Relaxed structures from a DFT study of Ge on Si's site near the interface of pseudomorphic Si0.75Ge0.25 on Si(001)

They can include metastable forms and reference structures, such as a clean host or a free molecule. Learned potentials proposed many of the starting structures, and made any amorphous part.

A periodic cell (Ge31Si209), relaxed in r2SCAN:
240
Lattice="12.174 0 0 0 12.174 0 0 0 32.9198" pbc="T T T"
Si 7.914 0.6 0.693
Si 11.563 1.855 0.698
Si 3.037 3.033 0.715
Si 6.68 4.288 0.695
Ge 10.343 5.477 0.719
Si 1.829 6.686 0.713
Si 5.469 7.927 0.711
Ge 9.121 9.136 0.718
Ge 0.628 10.31 0.695
Si 4.268 11.566 0.719
Ge 0.012 0.027 2.092
Si 3.659 1.217 2.085
Ge 7.309 2.445 2.087
Si 10.968 3.635 2.11
Si 2.407 4.852 2.066
Si 6.105 6.109 2.06
Si 9.75 7.311 2.123
Si 1.23 8.482 2.112
Si 4.857 9.74 2.091
Si 8.473 10.98 2.092
Ge 4.248 5.498 3.443
Si 7.91 6.712 3.441
Si 1.863 0.612 3.471
Si 5.469 1.799 3.465
Si 9.162 3.032 3.48
Si 0.602 4.277 3.464
Si 11.58 7.897 3.479
Si 3.039 9.137 3.47
Si 6.67 10.355 3.465
Ge 10.306 11.57 3.501
Si 6.088 0.005 4.843
Si 3.612 7.321 4.845
Si 7.295 8.518 4.795
Si 10.973 9.712 4.833
Si 2.465 10.975 4.829
Si 9.72 1.246 4.896
Ge 1.209 2.436 4.872
Ge 4.868 3.628 4.88
Ge 8.531 4.88 4.857
Si 0.004 6.08 4.859
Si 7.887 0.642 6.226
Si 1.822 6.685 6.228
Ge 5.479 7.887 6.208
Ge 9.134 9.083 6.206
Ge 0.619 10.369 6.226
Si 4.26 11.616 6.204
Si 11.534 1.828 6.273
Si 3.029 3.052 6.286
Si 6.706 4.255 6.265
Si 10.381 5.468 6.254
Si 12.172 0.029 7.645
Si 3.655 1.227 7.621
Si 7.303 2.442 7.622
Si 10.957 3.653 7.64
Si 2.428 4.88 7.626
Si 6.08 6.056 7.627
Si 9.722 7.252 7.621
Si 1.208 8.501 7.586
Ge 4.881 9.787 7.602
Ge 8.537 10.977 7.616
Si 1.832 0.632 8.991
Si 5.475 1.856 8.981
Si 9.125 3.033 8.997
Si 0.612 4.269 9.003
Si 4.261 5.449 8.989
Si 7.903 6.652 8.976
Ge 11.554 7.918 9.004
Ge 3.005 9.146 9.002
Si 6.709 10.357 9.003
Si 10.374 11.577 9.024
Ge 6.114 0.029 10.376
Si 9.73 1.214 10.367
Si 1.251 2.455 10.36
Si 4.866 3.648 10.381
Si 8.487 4.847 10.355
Si 0.024 6.079 10.385
Ge 3.658 7.272 10.408
Ge 7.313 8.506 10.377
Si 10.951 9.764 10.411
Si 2.377 10.988 10.375
Ge 11.588 1.798 11.743
Ge 10.319 5.511 11.736
Si 7.948 0.631 11.785
Si 3.044 3.058 11.757
Si 6.688 4.258 11.751
Si 1.808 6.676 11.792
Si 5.497 7.877 11.793
Si 9.136 9.162 11.778
Si 0.606 10.345 11.769
Ge 4.22 11.581 11.762
Si 3.612 1.246 13.145
Si 7.32 2.456 13.126
Si 2.446 4.867 13.148
Si 9.697 7.339 13.141
Si 1.238 8.527 13.124
Si 8.525 10.974 13.15
Ge 10.953 3.658 13.172
Si 6.096 6.064 13.154
Ge 4.878 9.715 13.182
Si 0.008 12.138 13.161
Si 1.828 0.58 14.512
Ge 5.476 1.832 14.524
Si 9.092 3.075 14.536
Si 0.643 4.256 14.517
Si 4.266 5.477 14.521
Si 7.905 6.705 14.526
Ge 11.554 7.948 14.509
Si 6.729 10.36 14.549
Si 10.348 11.561 14.512
Si 3.018 9.107 14.55
Ge 9.717 1.224 15.908
Ge 1.228 2.42 15.916
Si 4.872 3.682 15.919
Si 8.511 4.891 15.906
Ge 0.015 6.069 15.921
Si 3.662 7.293 15.899
Si 7.312 8.526 15.903
Si 10.939 9.777 15.916
Si 2.433 10.949 15.894
Si 6.084 12.154 15.921
Si 7.879 0.598 17.302
Si 11.554 1.836 17.311
Si 3.077 3.048 17.297
Si 6.696 4.276 17.277
Si 10.324 5.471 17.293
Si 1.87 6.676 17.285
Si 5.482 7.918 17.265
Si 9.128 9.134 17.277
Si 0.597 10.387 17.254
Si 4.252 11.554 17.27
Si 3.663 1.21 18.642
Si 7.296 2.443 18.643
Si 6.083 6.096 18.64
Si 9.73 7.307 18.643
Ge 1.221 8.533 18.642
Si 4.875 9.739 18.638
Si 12.171 0.009 18.652
Si 10.945 3.659 18.659
Si 2.445 4.862 18.659
Si 8.517 10.952 18.651
Si 1.831 0.613 20.004
Si 5.479 1.827 20.01
Si 9.121 3.042 20.013
Si 0.606 4.266 20.009
Si 4.266 5.483 20.013
Si 7.905 6.7 20.006
Si 11.541 7.906 20.021
Si 3.071 9.145 20.027
Si 6.695 10.346 20.009
Si 10.346 11.563 20.008
Si 6.089 0.001 21.37
Si 9.736 1.215 21.37
Si 1.217 2.437 21.367
Si 4.87 3.654 21.372
Si 8.516 4.872 21.369
Si 12.171 6.087 21.375
Si 3.656 7.307 21.376
Si 7.301 8.522 21.373
Si 10.95 9.74 21.374
Si 2.441 10.967 21.375
Si 7.913 0.606 22.733
Si 11.564 1.826 22.728
Si 3.041 3.048 22.73
Si 6.695 4.261 22.733
Si 10.344 5.476 22.732
Si 1.825 6.701 22.731
Si 5.479 7.913 22.738
Si 9.126 9.132 22.736
Si 0.609 10.35 22.728
Si 4.264 11.574 22.735
Si 12.172 0.002 24.09
Si 3.652 1.224 24.094
Si 7.305 2.434 24.092
Si 10.954 3.651 24.092
Si 2.433 4.873 24.091
Si 6.088 6.086 24.096
Si 9.738 7.303 24.092
Si 1.216 8.526 24.092
Si 4.869 9.743 24.093
Si 8.519 10.957 24.098
Si 1.824 0.613 25.451
Si 5.478 1.829 25.453
Si 9.129 3.041 25.454
Si 0.607 4.264 25.451
Si 4.259 5.479 25.452
Si 7.915 6.694 25.455
Si 11.563 7.914 25.453
Si 3.042 9.135 25.451
Si 6.693 10.348 25.456
Si 10.348 11.567 25.455
Si 6.083 0.001 26.815
Si 9.739 1.218 26.818
Si 1.216 2.439 26.814
Si 4.869 3.653 26.813
Si 8.52 4.866 26.815
Si 12.172 6.088 26.815
Si 3.65 7.307 26.809
Si 7.305 8.521 26.813
Si 10.956 9.74 26.814
Si 2.434 10.961 26.812
Si 7.909 0.609 28.175
Si 11.566 1.831 28.177
Si 3.044 3.046 28.174
Si 6.692 4.259 28.176
Si 10.345 5.475 28.174
Si 1.826 6.699 28.172
Si 5.478 7.911 28.168
Si 9.13 9.133 28.175
Si 0.61 10.35 28.172
Si 4.257 11.568 28.176
Si 0.004 0.002 29.533
Si 3.651 1.222 29.538
Si 7.298 2.432 29.538
Si 10.956 3.654 29.543
Si 2.436 4.874 29.532
Si 6.079 6.085 29.533
Si 9.733 7.302 29.53
Si 1.22 8.526 29.533
Si 4.871 9.736 29.527
Si 8.52 10.96 29.537
Si 1.827 0.61 30.899
Si 5.473 1.828 30.906
Si 9.124 3.041 30.898
Si 0.615 4.266 30.896
Si 4.256 5.481 30.903
Si 7.902 6.697 30.889
Si 11.563 7.909 30.883
Si 3.053 9.126 30.893
Si 6.69 10.35 30.893
Si 10.351 11.574 30.891
Si 8.495 4.868 32.243
Si 7.275 8.516 32.247
Si 10.953 9.736 32.226
Si 2.472 10.961 32.245
Si 9.742 1.219 32.264
Si 1.219 2.438 32.26
Si 4.856 3.654 32.268
Si 0.018 6.098 32.251
Si 3.649 7.305 32.271
Si 6.086 12.172 32.263

A periodic cell (Ge31Si209, charge +1, net moment 1 μB), relaxed in r2SCAN:
240
Lattice="12.174 0 0 0 12.174 0 0 0 32.9198" pbc="T T T"
Si 7.915 0.603 0.691
Si 11.563 1.858 0.696
Si 3.038 3.036 0.715
Si 6.68 4.29 0.694
Ge 10.344 5.479 0.717
Si 1.829 6.688 0.711
Si 5.469 7.929 0.709
Ge 9.121 9.139 0.716
Ge 0.629 10.313 0.694
Si 4.269 11.569 0.718
Ge 0.01 0.031 2.091
Si 3.657 1.22 2.084
Ge 7.307 2.449 2.087
Si 10.966 3.639 2.109
Si 2.405 4.856 2.065
Si 6.103 6.114 2.06
Si 9.748 7.314 2.122
Si 1.228 8.486 2.11
Si 4.855 9.743 2.09
Si 8.47 10.983 2.091
Ge 4.25 5.5 3.442
Si 7.912 6.713 3.441
Si 1.863 0.613 3.47
Si 5.469 1.801 3.464
Si 9.162 3.033 3.479
Si 0.603 4.279 3.463
Si 11.581 7.898 3.478
Si 3.04 9.139 3.468
Si 6.67 10.356 3.463
Ge 10.307 11.571 3.498
Si 6.085 0.008 4.843
Si 3.609 7.324 4.844
Si 7.293 8.523 4.795
Si 10.97 9.715 4.831
Si 2.462 10.978 4.828
Si 9.718 1.248 4.895
Ge 1.207 2.439 4.871
Ge 4.867 3.632 4.879
Ge 8.53 4.883 4.856
Si 0.002 6.083 4.86
Si 7.888 0.643 6.225
Si 1.823 6.686 6.228
Ge 5.48 7.886 6.207
Ge 9.136 9.083 6.205
Ge 0.619 10.369 6.225
Si 4.26 11.616 6.203
Si 11.535 1.828 6.271
Si 3.03 3.051 6.284
Si 6.707 4.255 6.264
Si 10.382 5.468 6.253
Si 12.17 0.031 7.644
Si 3.653 1.228 7.622
Si 7.301 2.444 7.623
Si 10.956 3.655 7.64
Si 2.426 4.881 7.626
Si 6.078 6.058 7.627
Si 9.72 7.254 7.621
Si 1.206 8.504 7.587
Ge 4.878 9.789 7.602
Ge 8.535 10.98 7.616
Si 1.833 0.63 8.99
Si 5.476 1.855 8.98
Si 9.127 3.032 8.997
Si 0.613 4.267 9.002
Si 4.262 5.446 8.989
Si 7.905 6.65 8.976
Ge 11.556 7.916 9.004
Ge 3.007 9.145 9.003
Si 6.711 10.354 9.001
Si 10.376 11.575 9.024
Ge 6.112 0.029 10.376
Si 9.728 1.214 10.369
Si 1.25 2.455 10.36
Si 4.865 3.648 10.382
Si 8.486 4.847 10.356
Si 0.023 6.078 10.386
Ge 3.657 7.272 10.41
Ge 7.312 8.506 10.379
Si 10.95 9.763 10.412
Si 2.375 10.989 10.376
Ge 11.59 1.795 11.743
Ge 10.322 5.508 11.737
Si 7.949 0.627 11.785
Si 3.045 3.055 11.756
Si 6.689 4.256 11.752
Si 1.809 6.673 11.792
Si 5.499 7.873 11.794
Si 9.137 9.158 11.78
Si 0.607 10.342 11.769
Ge 4.222 11.577 11.763
Si 3.611 1.245 13.146
Si 7.318 2.454 13.127
Si 2.446 4.865 13.149
Si 9.697 7.338 13.143
Si 1.237 8.526 13.125
Ge 10.952 3.658 13.175
Si 6.097 6.062 13.156
Ge 4.877 9.713 13.183
Si 8.523 10.972 13.151
Si 0.007 12.137 13.163
Si 1.83 0.576 14.513
Ge 5.477 1.827 14.525
Si 9.093 3.07 14.537
Si 0.646 4.252 14.518
Si 4.268 5.473 14.522
Si 7.907 6.701 14.528
Ge 11.556 7.944 14.511
Si 10.349 11.556 14.514
Si 3.019 9.104 14.551
Si 6.731 10.356 14.55
Ge 9.716 1.222 15.91
Ge 1.228 2.418 15.917
Si 4.871 3.679 15.92
Si 8.511 4.888 15.908
Ge 0.014 6.067 15.922
Si 3.662 7.29 15.9
Si 7.312 8.523 15.905
Si 10.938 9.774 15.918
Si 2.433 10.947 15.896
Si 6.082 12.152 15.922
Si 7.881 0.594 17.303
Si 11.556 1.832 17.312
Si 3.079 3.044 17.298
Si 6.698 4.272 17.277
Si 10.325 5.466 17.293
Si 1.873 6.672 17.285
Si 5.484 7.915 17.266
Si 9.13 9.13 17.279
Si 0.599 10.383 17.255
Si 4.253 11.551 17.272
Si 3.663 1.208 18.643
Si 7.296 2.441 18.644
Si 6.083 6.094 18.641
Si 9.729 7.305 18.644
Ge 1.22 8.531 18.642
Si 4.875 9.736 18.64
Si 12.171 0.006 18.653
Si 10.944 3.656 18.66
Si 2.444 4.859 18.659
Si 8.517 10.95 18.652
Si 1.832 0.611 20.005
Si 5.481 1.825 20.011
Si 9.122 3.039 20.014
Si 0.607 4.263 20.01
Si 4.268 5.48 20.014
Si 7.907 6.697 20.007
Si 11.543 7.903 20.022
Si 3.073 9.142 20.027
Si 6.696 10.343 20.01
Si 10.347 11.56 20.009
Si 6.089 -0.001 21.37
Si 9.736 1.213 21.371
Si 1.216 2.436 21.368
Si 4.87 3.653 21.372
Si 8.516 4.871 21.369
Si 12.17 6.085 21.375
Si 3.656 7.306 21.377
Si 7.3 8.521 21.374
Si 10.95 9.738 21.375
Si 2.44 10.965 21.375
Si 7.914 0.605 22.734
Si 11.565 1.825 22.728
Si 3.043 3.047 22.73
Si 6.696 4.26 22.734
Si 10.345 5.474 22.732
Si 1.826 6.699 22.732
Si 5.481 7.912 22.738
Si 9.127 9.13 22.736
Si 0.61 10.348 22.728
Si 4.265 11.572 22.736
Si 12.172 0.001 24.09
Si 3.651 1.224 24.093
Si 7.304 2.434 24.092
Si 10.954 3.651 24.093
Si 2.432 4.873 24.091
Si 6.087 6.086 24.096
Si 9.737 7.303 24.092
Si 1.215 8.525 24.092
Si 4.869 9.742 24.093
Si 8.519 10.957 24.098
Si 1.825 0.613 25.451
Si 5.479 1.829 25.453
Si 9.131 3.041 25.454
Si 0.608 4.264 25.452
Si 4.26 5.479 25.452
Si 7.916 6.694 25.455
Si 11.565 7.915 25.453
Si 3.043 9.135 25.451
Si 6.694 10.349 25.456
Si 10.349 11.567 25.455
Si 6.082 0.003 26.814
Si 9.738 1.219 26.818
Si 1.216 2.44 26.813
Si 4.868 3.655 26.812
Si 8.519 4.867 26.815
Si 12.171 6.09 26.814
Si 3.65 7.308 26.809
Si 7.304 8.522 26.813
Si 10.955 9.742 26.814
Si 2.433 10.962 26.811
Si 7.909 0.611 28.174
Si 11.567 1.832 28.177
Si 3.045 3.048 28.173
Si 6.693 4.26 28.175
Si 10.346 5.477 28.174
Si 1.827 6.701 28.171
Si 5.478 7.912 28.168
Si 9.13 9.135 28.175
Si 0.611 10.352 28.172
Si 4.258 11.57 28.175
Si 0.003 0.005 29.532
Si 3.65 1.225 29.538
Si 7.297 2.435 29.538
Si 10.955 3.657 29.542
Si 2.435 4.877 29.531
Si 6.077 6.088 29.532
Si 9.732 7.305 29.53
Si 1.219 8.528 29.532
Si 4.87 9.739 29.526
Si 8.519 10.963 29.536
Si 1.828 0.613 30.898
Si 5.474 1.83 30.905
Si 9.125 3.043 30.896
Si 0.616 4.268 30.895
Si 4.256 5.483 30.901
Si 7.903 6.7 30.888
Si 11.564 7.912 30.882
Si 3.053 9.129 30.892
Si 6.691 10.353 30.892
Si 10.351 11.577 30.889
Si 8.493 4.871 32.242
Si 0.017 6.102 32.249
Si 7.273 8.52 32.246
Si 10.951 9.741 32.225
Si 2.47 10.965 32.244
Si 6.084 0.002 32.263
Si 9.74 1.223 32.263
Si 1.218 2.443 32.259
Si 4.855 3.658 32.267
Si 3.648 7.308 32.269

A periodic cell (Ge31Si209, charge +2), relaxed in r2SCAN:
240
Lattice="12.174 0 0 0 12.174 0 0 0 32.9198" pbc="T T T"
Si 7.916 0.601 0.69
Si 11.566 1.856 0.694
Si 3.041 3.035 0.714
Si 6.682 4.288 0.693
Ge 10.346 5.476 0.715
Si 1.831 6.686 0.71
Si 5.471 7.927 0.708
Ge 9.123 9.136 0.715
Ge 0.631 10.311 0.692
Si 4.271 11.567 0.717
Ge 0.009 0.031 2.089
Si 3.657 1.22 2.083
Ge 7.307 2.449 2.086
Si 10.966 3.639 2.108
Si 2.405 4.856 2.065
Si 6.103 6.114 2.059
Si 9.748 7.314 2.121
Si 1.227 8.485 2.109
Si 4.854 9.742 2.089
Si 8.469 10.983 2.089
Ge 4.253 5.497 3.442
Si 7.915 6.71 3.44
Si 1.865 0.609 3.468
Si 5.472 1.798 3.463
Si 9.165 3.029 3.477
Si 0.606 4.275 3.462
Si 11.583 7.894 3.476
Si 3.042 9.135 3.466
Si 6.672 10.353 3.461
Ge 10.309 11.567 3.495
Si 6.085 0.006 4.842
Si 3.609 7.323 4.844
Si 7.293 8.522 4.795
Si 10.97 9.713 4.83
Si 2.462 10.975 4.827
Si 9.718 1.246 4.894
Ge 1.207 2.437 4.87
Ge 4.867 3.63 4.879
Ge 8.53 4.881 4.856
Si 0.003 6.081 4.859
Si 7.89 0.638 6.223
Si 1.826 6.682 6.228
Ge 5.483 7.881 6.205
Ge 9.139 9.079 6.204
Ge 0.622 10.364 6.223
Si 4.263 11.612 6.202
Si 11.537 1.823 6.269
Si 3.033 3.046 6.283
Si 6.71 4.25 6.263
Si 10.385 5.463 6.252
Si 12.171 0.028 7.643
Si 3.654 1.225 7.621
Si 7.303 2.441 7.624
Si 10.956 3.652 7.64
Si 2.426 4.878 7.626
Si 6.077 6.055 7.627
Si 9.719 7.251 7.62
Si 1.206 8.502 7.587
Ge 4.878 9.786 7.601
Ge 8.536 10.979 7.616
Si 1.836 0.623 8.989
Si 5.478 1.849 8.979
Si 9.13 3.027 8.997
Si 0.615 4.261 9.001
Si 4.265 5.44 8.988
Si 7.908 6.645 8.976
Ge 11.559 7.91 9.003
Ge 3.011 9.139 9.003
Si 6.714 10.348 9
Si 10.38 11.57 9.024
Ge 6.111 0.025 10.376
Si 9.728 1.211 10.369
Si 1.25 2.45 10.36
Si 4.867 3.645 10.383
Si 8.487 4.843 10.357
Si 0.024 6.074 10.387
Ge 3.657 7.268 10.41
Ge 7.312 8.502 10.379
Si 10.949 9.759 10.412
Si 2.376 10.986 10.378
Ge 11.593 1.789 11.743
Ge 10.325 5.502 11.737
Si 7.95 0.621 11.784
Si 3.048 3.049 11.755
Si 6.692 4.25 11.752
Si 1.812 6.667 11.792
Si 5.502 7.867 11.794
Si 9.14 9.153 11.78
Si 0.609 10.336 11.768
Ge 4.226 11.571 11.764
Si 3.611 1.242 13.146
Si 7.318 2.449 13.127
Si 2.446 4.861 13.15
Si 9.697 7.334 13.145
Si 1.237 8.522 13.127
Ge 10.952 3.654 13.175
Si 6.097 6.059 13.157
Ge 4.876 9.708 13.184
Si 8.522 10.969 13.152
Si 0.006 12.133 13.164
Si 1.832 0.571 14.513
Ge 5.479 1.822 14.525
Si 9.095 3.064 14.537
Si 0.649 4.246 14.518
Si 4.27 5.469 14.522
Si 7.909 6.696 14.529
Ge 11.558 7.939 14.511
Si 10.35 11.551 14.514
Si 3.021 9.099 14.552
Si 6.733 10.35 14.551
Ge 9.715 1.218 15.911
Ge 1.227 2.414 15.919
Si 4.87 3.676 15.921
Si 8.511 4.885 15.908
Ge 0.013 6.064 15.923
Si 3.662 7.287 15.901
Si 7.312 8.519 15.907
Si 10.937 9.771 15.918
Si 2.433 10.945 15.896
Si 6.082 12.148 15.923
Si 7.882 0.59 17.303
Si 11.557 1.828 17.313
Si 3.081 3.04 17.299
Si 6.7 4.267 17.277
Si 10.327 5.463 17.294
Si 1.875 6.668 17.285
Si 5.485 7.911 17.267
Si 9.131 9.127 17.28
Si 0.6 10.379 17.256
Si 4.255 11.547 17.273
Si 3.662 1.206 18.644
Si 7.295 2.438 18.644
Si 6.082 6.091 18.642
Si 9.729 7.303 18.645
Ge 1.219 8.529 18.642
Si 4.875 9.734 18.64
Si 12.17 0.005 18.653
Si 10.943 3.654 18.661
Si 2.443 4.856 18.659
Si 8.517 10.948 18.653
Si 1.833 0.608 20.005
Si 5.482 1.823 20.012
Si 9.123 3.036 20.014
Si 0.609 4.26 20.01
Si 4.269 5.477 20.014
Si 7.908 6.695 20.007
Si 11.544 7.9 20.022
Si 3.075 9.139 20.028
Si 6.697 10.342 20.011
Si 10.349 11.558 20.009
Si 6.088 -0.001 21.371
Si 9.735 1.212 21.372
Si 1.215 2.435 21.368
Si 4.869 3.652 21.373
Si 8.516 4.87 21.369
Si 12.169 6.084 21.376
Si 3.655 7.305 21.377
Si 7.299 8.52 21.374
Si 10.949 9.737 21.375
Si 2.438 10.964 21.375
Si 7.915 0.604 22.734
Si 11.566 1.824 22.729
Si 3.044 3.046 22.73
Si 6.698 4.26 22.734
Si 10.347 5.473 22.733
Si 1.827 6.698 22.732
Si 5.482 7.91 22.739
Si 9.128 9.13 22.735
Si 0.611 10.347 22.729
Si 4.266 11.571 22.735
Si 12.171 0.002 24.09
Si 3.65 1.224 24.093
Si 7.304 2.435 24.092
Si 10.953 3.651 24.093
Si 2.431 4.874 24.091
Si 6.087 6.087 24.096
Si 9.737 7.304 24.092
Si 1.214 8.526 24.093
Si 4.867 9.743 24.092
Si 8.518 10.957 24.097
Si 1.826 0.612 25.451
Si 5.48 1.828 25.452
Si 9.132 3.041 25.454
Si 0.609 4.263 25.452
Si 4.261 5.479 25.452
Si 7.917 6.694 25.455
Si 11.565 7.914 25.453
Si 3.044 9.134 25.451
Si 6.695 10.348 25.456
Si 10.35 11.566 25.454
Si 6.081 0.004 26.814
Si 9.737 1.22 26.817
Si 1.215 2.441 26.812
Si 4.867 3.655 26.811
Si 8.518 4.869 26.815
Si 12.17 6.091 26.814
Si 3.649 7.309 26.809
Si 7.303 8.523 26.812
Si 10.954 9.743 26.814
Si 2.432 10.963 26.811
Si 7.91 0.61 28.174
Si 11.568 1.832 28.176
Si 3.046 3.047 28.172
Si 6.694 4.26 28.174
Si 10.348 5.477 28.174
Si 1.828 6.7 28.171
Si 5.48 7.912 28.168
Si 9.131 9.134 28.174
Si 0.612 10.352 28.171
Si 4.259 11.569 28.175
Si 0.002 0.007 29.532
Si 3.649 1.226 29.537
Si 7.296 2.436 29.536
Si 10.954 3.657 29.541
Si 2.434 4.877 29.53
Si 6.076 6.088 29.531
Si 9.731 7.306 29.529
Si 1.218 8.53 29.532
Si 4.869 9.74 29.526
Si 8.518 10.964 29.535
Si 1.829 0.612 30.897
Si 5.476 1.83 30.904
Si 9.126 3.042 30.896
Si 0.618 4.266 30.894
Si 4.258 5.482 30.9
Si 7.905 6.699 30.887
Si 11.566 7.911 30.881
Si 3.055 9.127 30.891
Si 6.692 10.352 30.891
Si 10.352 11.576 30.888
Si 8.492 4.872 32.241
Si 0.016 6.101 32.248
Si 7.272 8.52 32.245
Si 10.95 9.742 32.224
Si 2.47 10.965 32.243
Si 6.083 0.003 32.261
Si 9.739 1.223 32.262
Si 1.218 2.443 32.258
Si 4.854 3.659 32.266
Si 3.647 7.308 32.268
